Formula	System	Functional	Remark	Specific resistance added to the clean boundary's [fΩ m²]	Specific resistance [fΩ m²]	Mean electron reflection probability [%]	Landauer conductance per area [×10¹⁵ S/m²]
molybdenum at a Σ3 (112)[11̄0] symmetrical tilt grain boundary in face-centered cubic iridium	taking the place of iridium atoms, 1.38 solute atoms per square nanometre	r²SCAN + Landauer transport	this method missed its lab check on pure metals' clean boundaries; the solute hardly binds there; the solute's site lies off the boundary plane; may not be converged	0.052	0.626	55.5	0.8863
Ni at the Σ11 (113)[1-10] symmetric tilt grain boundary in bcc Mo	substituting for Mo, 3.04 solute atoms per nm²	r²SCAN + Landauer transport	this method missed its lab check on pure metals' clean boundaries; may not be converged	0.194	1.05	56.2	0.5345
Ni in the Cu (fcc) Σ27 (115)[11̄0] symmetric tilt grain boundary	taking the place of copper atoms, 1.0 solute atoms per square nanometre	PBEsol + Landauer transport	the same calculation in r2SCAN missed its lab check on pure metals' clean boundaries; may depend on the cell's size; the solute hardly binds there; the solute's site lies off the boundary plane; may not be converged; the boundary changed form in its last relaxation	0.010	0.131	12.9	0.9862
Ru segregated to the Σ3 (111)[11̄0] symmetric tilt GB in body-centred cubic W	taking the place of tungsten atoms, 2.87 solute atoms per square nanometre	r²SCAN + Landauer transport	this method missed its lab check on pure metals' clean boundaries; the functionals differ widely on the added resistance; may not be converged	0.070	1.54	56.6	0.3666
Mo at the Σ5 (001) twist grain boundary in fcc Rh	substituting for Rh, 1.38 solute atoms per nm²	r²SCAN + Landauer transport	this method missed its lab check on pure metals' clean boundaries; may not be converged	0.039	0.437	51.0	1.166